Pnma GaO2H(100) contacted by C2/m Ni3Sn4(001) by r²SCAN+rVV10 with HSE06 band edges (remark: this method failed a lab check: a barrier's change between two metals on one substrate) -> n-type Schottky barrier height 0.62 eV, p-type Schottky barrier height 4.91 eV
Pm-3m HoTl(110) on Pnma GeS(001) by r²SCAN+rVV10 with HSE06 band edges (remark: this method failed a lab check: a barrier's change between two metals on one substrate; 4f levels left out) -> n-type Schottky barrier height 0.78 eV, p-type Schottky barrier height 0.90 eV
Ga on the shared Ge/Si sublattice at the interface of NiSi0.5Ge0.5(010) with Si0.5Ge0.5(001), impurity sheet density 1.62×10¹⁴ cm⁻² by DFT-r2SCAN (remark: the Fermi level reaches a band edge; an idealized interface; this method failed its lab check) -> Schottky barrier height for electrons, φBn 0.56 eV, ΦBp 0.04 eV
monolayer MoTe2 on Cu3Au(111) by r²SCAN+rVV10 with HSE06 band edges (remark: this method failed a lab check: a barrier's change between two contacts, against spectra) -> n-type Schottky barrier height 0.542 eV, p-type Schottky barrier height 0.834 eV
Si0.9Ba0.1O1.63N0.18 gate dielectric on GaN by r²SCAN with hybrid band edges (remark: a learned potential made the glass; this method failed a lab check: barrier for electrons) -> conduction band offset (CBO, the insulator relative to the semiconductor) 3.593 eV
Pm-3m HoTl(111) on P212121 Ag2GeO3(010) by r²SCAN+rVV10 with HSE06 band edges (remark: this method failed a lab check: a barrier's change between two metals on one substrate; 4f levels left out) -> n-type Schottky barrier height -0.32 eV, p-type Schottky barrier height 1.56 eV
Os(0001) deposited on delafossite-type CuAlO2(01−12) by r²SCAN+rVV10 with HSE06 band edges -> n-type Schottky barrier height 1.98 eV
Fm-3m K2SiF6(110) contacted by P63/mmc Mo2GaC(0001) by r²SCAN+rVV10 with HSE06 band edges (remark: this method failed a lab check: a barrier's change between two metals on one substrate) -> n-type Schottky barrier height 2.70 eV, p-type Schottky barrier height 7.50 eV
Ho/GaN(10-10) stack by r²SCAN with HSE06 band edges (remark: this method failed its lab check; 4f levels left out) -> n-type Schottky barrier height 0.41 eV, p-type Schottky barrier height 2.74 eV
Pnma GeS(100) contacted by Im-3m Ta(110) by r²SCAN+rVV10 with HSE06 band edges (remark: this method failed a lab check: a barrier's change between two metals on one substrate) -> n-type Schottky barrier height 1.61 eV, p-type Schottky barrier height 0.08 eV
TiAl2/Si(100) stack by r²SCAN with HSE06 band edges (remark: this method failed its lab check) -> n-type Schottky barrier height 0.23 eV, p-type Schottky barrier height 0.89 eV
HfC/AlN(10-10) stack by r²SCAN with HSE06 band edges (remark: this method failed its lab check) -> n-type Schottky barrier height 2.18 eV, p-type Schottky barrier height 3.42 eV
R-3c Al2O3(01-12) contacted by P-6m2 WC(11-20) by r²SCAN+rVV10 with HSE06 band edges (remark: this method failed a lab check: a barrier's change between two metals on one substrate) -> n-type Schottky barrier height 4.08 eV, p-type Schottky barrier height 4.11 eV
CoIn2/Si(111) stack by r²SCAN with HSE06 band edges (remark: this method failed its lab check) -> n-type Schottky barrier height 0.48 eV, p-type Schottky barrier height 0.64 eV
P21/c Ca3WO6(010) contacted by Fm-3m Pt(110) by r²SCAN+rVV10 with HSE06 band edges (remark: this method failed a lab check: a barrier's change between two metals on one substrate) -> n-type Schottky barrier height 1.66 eV, p-type Schottky barrier height 2.96 eV
NbC/In2AsP(001) stack by r²SCAN with HSE06 band edges (remark: this method failed a lab check: a barrier's change between two contacts on one III–V crystal; this method failed a lab check: a barrier's change between two nitrides or other such compounds on Si or Ge) -> n-type Schottky barrier height -0.09 eV, p-type Schottky barrier height 0.84 eV